PBEsol run on MgNb3 (space group #223), -1% biaxial strain in the (001) plane finished: theoretical density = 7.073 g/cm3, ⟨d_NN⟩ = 2.642 Å, distance from niobium to the closest atom in its first coordination shell = 2.501 Å, distance from niobium to the furthest atom in its first coordination sphere = 3.261 Å, lattice strain Δd/d_0 of the (001) planes = 1.717 %
PBE run on gallium(III) antimonide (space group #59) finished: theoretical density = 6.567 g/cm3, ⟨d_NN⟩ = 2.896 Å, unit-cell edge length a = 5.569 Å, b lattice parameter = 5.573 Å, c-axis lattice parameter = 3.120 Å, average Ga-site bond length (8 nearest neighbors) = 3.134 Å [experimental value: GaSb (zinc blende, F-43m): density 5.65 g/cm³]
PBEsol run on Pb2SSe (space group R-3m) finished: theoretical density = 8.091 g/cm3, ⟨d_NN⟩ = 2.979 Å
r²SCAN run on LiTaS3 (space group #161) finished: theoretical density = 4.926 g/cm3, ⟨d_NN⟩ = 2.365 Å, unit-cell edge length a = 6.280 Å, c-axis lattice parameter = 16.82 Å, average Ta-site bond length (3 nearest neighbors) = 2.327 Å
PBEsol run on PbGeO4 (space group #31) finished: theoretical density = 8.125 g/cm3, ⟨d_NN⟩ = 1.969 Å, unit-cell edge length a = 3.142 Å, b lattice parameter = 9.659 Å, c-axis lattice parameter = 4.630 Å, average Pb-site bond length (6 nearest neighbors) = 2.152 Å
PBE run on Au2Na3Ag3Se4 (space group #8) finished: theoretical density = 5.652 g/cm3, ⟨d_NN⟩ = 2.627 Å, unit-cell edge length a = 16.04 Å, b lattice parameter = 4.680 Å, c-axis lattice parameter = 8.688 Å, conventional unit cell angle β = 96.82 degrees
PBE run on rock-salt indium mononitride, -0.75% biaxial strain in the (001) plane finished: theoretical density = 8.265 g/cm3, ⟨d_NN⟩ = 2.336 Å, distance from nitrogen to the closest atom in its first coordination shell = 2.336 Å, distance from nitrogen to the furthest atom in its first coordination sphere = 2.370 Å, lattice strain Δd/d_0 of the (001) planes = 0.695 % [experimental value: unstrained InN (P63mc): density 6.88 g/cm³]
PBEsol run on HfTiS4 (space group #11) finished: theoretical density = 5.419 g/cm3, ⟨d_NN⟩ = 2.465 Å, unit-cell edge length a = 6.758 Å, b lattice parameter = 3.639 Å, c-axis lattice parameter = 9.156 Å, conventional unit cell angle β = 105.1 degrees